DFT results

[RPBE//rev-vdW-DF2] RuO(CH2CHCH2) adsorbed on Ru(0001) (remark: the same calculation in rev-vdW-DF2 missed its lab check): formation energy (against Ru(s), CH4(g), H2O(g) and H2(g)) = 4.20 eV
[DFT (r2SCAN)] F on O's site in amorphous Ga-Zn oxide (Ga:Zn = 1:5), at an O site originally bonded to Zn at 1.96 Å, Zn at 2.00 Å, Zn at 2.02 Å, Zn at 2.03 Å, Fermi level at the conduction band minimum, against ½F2 and ½O2 (remark: a learned potential made the glass; not checked against measurements; one site in one model; the ion has left its site, so it's more like an interstitial near a neutral vacancy; in a larger cell the conduction band may take its electrons): formation energy (charge -1) = 0.75 eV